crystal & system & method & remark & core-level C 1s binding energy (from the vacuum level of the adsorbate-free surface, calibrated to one measured line) [eV] \\
\hline
H-covered Ge(100)-p(2×1) with all dimers doubly occupied (one H per dimer Ge) & C atom (in C2H6In; bonded to 3 H and In; one of 2 alike) of the adsorbed product of the step Ge-H* + InMe3 → Ge-InMe2* + CH4, adsorption density 0.78 nm⁻² & r2SCAN ΔSCF on r2SCAN+rVV10 geometries & its lab check passed, but had no case like this; the product may have lower forms & 288.24 \\
α-cristobalite SiO$_{2}$(101) surface with 2.4 OSi(CH3)3 and 2.4 OH groups per nm² & C atom (in CH2; bonded to 2 H, and to C and Si of the surface) of reacted CH2 (turned into C2H5 (with CH3 from the slab, on Si)), adsorption density 0.61 nm⁻² & PBEsol ΔSCF on r2SCAN+rVV10 geometries & its lab check passed, but had no case like this; one of several forms of this termination; other products may be lower & 288.86 \\